Formula & System & Method & Remark & Result \\
\hline
hydrogenated amorphous silicon carbonitride (a-SiCN:H, 39 at.% H, Si$_{36}$N$_{22}$C$_{28}$H$_{54}$ cell) & one CO molecule & transition-state theory on PBE0-D3(BJ) on r2SCAN+rVV10 geometries & not checked against measurements; the glass is a bond-switching model; for the intact gas, which may also react with the glass; uncertain by an order of magnitude or more; a real film may be far more permeable; in some cells the gas only turns or shifts at the saddle & median log10 gas permeability over 5 cells (mol·m⁻¹·s⁻¹·Pa⁻¹, dilute limit, 25 °C) -21.1; median log10 gas permeability over 5 cells (mol·m⁻¹·s⁻¹·Pa⁻¹, dilute limit, 200 °C) -18.9; median log10 gas permeability over 5 cells (mol·m⁻¹·s⁻¹·Pa⁻¹, dilute limit, 400 °C) -17.7 \\
porous carbon-doped oxide (SiCOH) with a methyl-to-silicon ratio of 2:3 (Si$_{27}$C$_{18}$O$_{45}$H$_{54}$ supercell) & one H2O molecule & transition-state theory on r2SCAN+rVV10 & this method missed its lab check on average over such films; the glass is a bond-switching model; may hold only below about 10^5 Pa; uncertain by an order of magnitude or more; a real film may be far more permeable; in some cells one of the path's saddles is unconfirmed, so the barrier may be too low, or a lower path may be missing & median log10 gas permeability over 5 cells (mol·m⁻¹·s⁻¹·Pa⁻¹, dilute limit, 25 °C) -10.9 \\
amorphous SiO2 & one H2O molecule, at one cell's bottleneck, centred 1.96 Å from the nearest atom of the undisturbed glass, closest contact O to Si 2.01 Å & transition-state theory on r2SCAN+rVV10 & this method missed its lab check on average over such films; a learned potential made the glass; what the saddle joins is unconfirmed; the barrier is only a lower bound for its path; uncertain by an order of magnitude or more; a real film may be far more permeable & log10 permeability coefficient (mol m⁻¹ s⁻¹ Pa⁻¹) for that cell at 200 °C, dilute gas -18.3; log10 permeability coefficient (mol m⁻¹ s⁻¹ Pa⁻¹) for that cell at 400 °C, dilute gas -17.5; log10 permeability coefficient (mol m⁻¹ s⁻¹ Pa⁻¹) for that cell at 900 °C, dilute gas -16.6 \\
hydrogenated amorphous silicon carbonitride (a-SiCN:H, 21 at.% H, Si$_{46}$N$_{32}$C$_{26}$H$_{28}$ cell) & one N2 molecule & transition-state theory on PBE0-D3(BJ) on r2SCAN+rVV10 geometries & not checked against measurements; the glass is a bond-switching model; for the intact gas, which may also react with the glass; may be too low, as a cell with no path isn't counted; uncertain by an order of magnitude or more; a real film may be far more permeable; in some cells the gas only turns or shifts at the saddle, or the gas is partly an ion, which semilocal DFT favours, or the top is approximate, as no saddle converged & median log10 gas permeability over 4 cells (mol·m⁻¹·s⁻¹·Pa⁻¹, dilute limit, 25 °C) -48.4; median log10 gas permeability over 4 cells (mol·m⁻¹·s⁻¹·Pa⁻¹, dilute limit, 200 °C) -36.2; median log10 gas permeability over 4 cells (mol·m⁻¹·s⁻¹·Pa⁻¹, dilute limit, 400 °C) -30.0 \\
hydrogenated amorphous carbon (a-C:H) with 36% H (modelled as C96H54) & one NO molecule, at one cell's bottleneck, in a ring of 17 C atoms, centred 1.46 Å from the nearest atom of the undisturbed glass, closest contact N to H 1.98 Å & transition-state theory on r2SCAN+rVV10 & not checked against measurements; the glass is a bond-switching model; the search can miss sites where the gas takes an electron or reacts; may hold only below about 10^5 Pa; a lower path may be missing; uncertain by an order of magnitude or more; a real film may be far more permeable & log10 permeability coefficient (mol m⁻¹ s⁻¹ Pa⁻¹) for that cell at 25 °C, dilute gas -40.0 \\
Si$_{28}$B$_{24}$N$_{54}$C$_{8}$H$_{10}$ model of amorphous SiBCN with 8 at.% hydrogen & one CO2 molecule & transition-state theory on rev-vdW-DF2 on r2SCAN+rVV10 geometries & not checked against measurements; the glass is a bond-switching model; may hold only below about 10^3 Pa; for the intact gas, which may also react with the glass; may be too low, as a cell with no path isn't counted; uncertain by an order of magnitude or more; a real film may be far more permeable; in some cells the gas reacts beyond the saddle & median log10 gas permeability over 3 cells (mol·m⁻¹·s⁻¹·Pa⁻¹, dilute limit, 25 °C) -32.5 \\
Si$_{30}$C$_{10}$O$_{55}$H$_{30}$ model of organosilicate glass (SiCOH) with a methyl-to-silicon ratio of 1:3 & one CH4 molecule, at the bottleneck of one simulation cell, centered 1.69 Å from the nearest atom of the unperturbed glass, shortest guest–host contact H···H 1.99 Å & transition-state theory on r2SCAN+rVV10 & not checked against measurements; the glass is a bond-switching model; a lower path may be missing; uncertain by an order of magnitude or more; a real film may be far more permeable & log10 permeability coefficient (mol m⁻¹ s⁻¹ Pa⁻¹) for that cell at 25 °C, dilute gas -24.7; log10 permeability coefficient (mol m⁻¹ s⁻¹ Pa⁻¹) for that cell at 200 °C, dilute gas -20.9; log10 permeability coefficient (mol m⁻¹ s⁻¹ Pa⁻¹) for that cell at 400 °C, dilute gas -18.9 \\